According to HSE03+SOC, the (001) surface of BaIrIn2 (space group Cmcm) (12.1 Å film) has a D(E) averaged from about 0.2 eV below to about 0.2 eV above E_F of 0.450 states/eV per atom.

According to GGA-PBEsol, ScNi3Ga2(10-10) (space group P6_3/mmc, no. 194) (10.5 Å film) has a D(E) averaged from about 0.2 eV below to about 0.2 eV above E_F of 0.632 states/eV per atom.

At the DFT-LDA level, the (11-20) surface of Ni2Cu4Al (space group R3m) (6.4 Å film) (remark: doubtful) shows a D(E) averaged from about 0.2 eV below to about 0.2 eV above E_F of 0.797 states/eV per atom and a largest single-site spin moment (m_max) of 0.414 μ_B.

According to DFT-LDA, the (001) surface of Ti2Nb (space group I4/mmm) (13.1 Å film) has a D(E) averaged from about 0.2 eV below to about 0.2 eV above E_F of 1.767 states/eV per atom.

According to optPBE-vdW, Au4Cu3 (space group I4/mmm, no. 139) has a D(E) averaged from about 0.2 eV below to about 0.2 eV above E_F of 0.292 states/eV per atom.

According to WC, the (10-10) surface of YNiIn (space group P-62m) (12.7 Å film) has a D(E) averaged from about 0.2 eV below to about 0.2 eV above E_F of 0.868 states/eV per atom.

At the DFT-LDA level, NiSn6Bi(110) (space group C2/m, no. 12) (3.4 Å film) shows a D(E) averaged from about 0.2 eV below to about 0.2 eV above E_F of 0.628 states/eV per atom.

At the BEEF-vdW level, a (11-20)-oriented film of YbZnSn (about 9 Å thick) shows a D(E) averaged from about 0.2 eV below to about 0.2 eV above E_F of 0.319 states/eV per atom.

According to r2SCAN meta-GGA, TiNbSi4(001) (space group C2/m, no. 12) (21.5 Å film) has a D(E) averaged from about 0.2 eV below to about 0.2 eV above E_F of 0.401 states/eV per atom.

According to r2SCAN+D3(BJ), an atomically thin sheet of Zr2NbTe6 (space group C2/m, no. 12) (1 layer) has a D(E) averaged from about 0.2 eV below to about 0.2 eV above E_F of 0.483 states/eV per atom.

At the HISS level, a (100)-oriented film of CaRuSn (about 9 Å thick (on the ordered crystal's own axes), with Cd for the outermost Ca) (remark: doubtful: a label or description may not fit the structure that was computed) shows a D(E) averaged from about 0.2 eV below to about 0.2 eV above E_F of 0.525 states/eV per atom.

At the BEEF-vdW level, LaAu2In(10-10) (space group P6_3/mmc, no. 194) (12.5 Å film) shows a D(E) averaged from about 0.2 eV below to about 0.2 eV above E_F of 0.685 states/eV per atom.

According to vdW-DF2, the (010) surface of Ca2PdCuAl4 (space group Amm2) (4.2 Å film) (remark: doubtful) has a D(E) averaged from about 0.2 eV below to about 0.2 eV above E_F of 0.713 states/eV per atom.

At the r2SCAN+rVV10 level, MnAlTe4 (space group P2/m, no. 10) shows a D(E) averaged from about 0.2 eV below to about 0.2 eV above E_F of 0.457 states/eV per atom, a spin polarisation in the vicinity of the Fermi level of 21.10 % and a largest single-site spin moment (m_max) of 3.518 μ_B.

At the HISS+SOC level, TiW2NbO8(100) (space group Cmmm, no. 65) (10.1 Å film) shows a D(E) averaged from about 0.2 eV below to about 0.2 eV above E_F of 0.125 states/eV per atom.

According to HSE12s, Au6Ag5Ge(010) (space group C2/m, no. 12) (13.0 Å film) has a D(E) averaged from about 0.2 eV below to about 0.2 eV above E_F of 0.235 states/eV per atom.

At the vdW-DF2 level, AgCuNiSn(010) (space group P2_1/m, no. 11) (8.6 Å film) shows a D(E) averaged from about 0.2 eV below to about 0.2 eV above E_F of 0.448 states/eV per atom.

At the DFT-LDA level, YFePdSi2 (space group I-4m2, no. 119) shows a D(E) averaged from about 0.2 eV below to about 0.2 eV above E_F of 0.606 states/eV per atom.

According to HSE06 hybrid DFT, Co2PtPd (space group P4/nmm, no. 129) has a D(E) averaged from about 0.2 eV below to about 0.2 eV above E_F of 0.300 states/eV per atom, a spin polarisation in the vicinity of the Fermi level of -23.17 % and a largest single-site spin moment (m_max) of 2.355 μ_B.

According to GGA-PBEsol, CoCu(0001) (space group R-3m, no. 166) (16.4 Å film) has a D(E) averaged from about 0.2 eV below to about 0.2 eV above E_F of 0.594 states/eV per atom, a spin polarisation in the vicinity of the Fermi level of -42.52 % and a largest single-site spin moment (m_max) of 1.641 μ_B.

According to PBEsol+SOC, PbFCl-type cerium(III) oxychloride(100) (4.0 Å film) has a D(E) averaged from about 0.2 eV below to about 0.2 eV above E_F of 2.401 states/eV per atom, a largest single-site spin moment (m_max) of 0.887 μ_B and a maximum on-site orbital magnetic moment (absolute value) of 0.996 μ_B.

According to HISS, Ti2Ta2Zn(010) (space group Fmmm, no. 69) (8.7 Å film) has a D(E) averaged from about 0.2 eV below to about 0.2 eV above E_F of 0.727 states/eV per atom.

At the vdW-DF2 level, Y2CrMoCSi2 (space group Cm, no. 8) shows a D(E) averaged from about 0.2 eV below to about 0.2 eV above E_F of 0.360 states/eV per atom.

At the OFR2 level, Au3In5Sb (space group Imm2, no. 44) shows a D(E) averaged from about 0.2 eV below to about 0.2 eV above E_F of 0.323 states/eV per atom.

At the GGA-PBEsol level, ZrPdIn2(110) (space group P4/mmm, no. 123) (4.5 Å film) shows a D(E) averaged from about 0.2 eV below to about 0.2 eV above E_F of 1.035 states/eV per atom.

At the r2SCAN+SOC level, Pt3Pd(0001) (space group P6_3/mmc, no. 194) (9.3 Å film) (remark: doubtful) shows a D(E) averaged from about 0.2 eV below to about 0.2 eV above E_F of 1.614 states/eV per atom.

According to DFT-LDA, MgNiP(100) (space group P4/nmm, no. 129) (9.4 Å film) has a D(E) averaged from about 0.2 eV below to about 0.2 eV above E_F of 0.592 states/eV per atom.

According to GGA-PBEsol, BaPd2Au4 (space group I4/mmm, no. 139) has a D(E) averaged from about 0.2 eV below to about 0.2 eV above E_F of 0.373 states/eV per atom, a Voigt–Reuss–Hill shear modulus of 36.11 GPa, an E_VRH of 98.46 GPa, an elastic tensor component C11 of 159.6 GPa, an elastic tensor component C12 of 121.3 GPa and an elastic tensor component C13 of 80.77 GPa.

According to rVV10, an atomically thin sheet of Hf2ZrV2Se10 (space group C2/m, no. 12) (1 layer) has a D(E) averaged from about 0.2 eV below to about 0.2 eV above E_F of 0.476 states/eV per atom, a spin polarisation in the vicinity of the Fermi level of 79.03 % and a largest single-site spin moment (m_max) of 1.255 μ_B.

At the GGA-PBEsol level, Ti4Pd4Zn(001) (space group I4/mmm, no. 139) (5.7 Å film) shows a D(E) averaged from about 0.2 eV below to about 0.2 eV above E_F of 1.251 states/eV per atom.

At the HSE06 hybrid DFT level, MoAlN2(11-20) (space group P3m1, no. 156) (4.5 Å film) shows a D(E) averaged from about 0.2 eV below to about 0.2 eV above E_F of 0.160 states/eV per atom.

According to r2SCAN meta-GGA, the (101) surface of MnAl (space group P4/mmm) (8.5 Å film) has a D(E) averaged from about 0.2 eV below to about 0.2 eV above E_F of 0.553 states/eV per atom, a spin polarisation in the vicinity of the Fermi level of -37.66 % and a largest single-site spin moment (m_max) of 3.341 μ_B.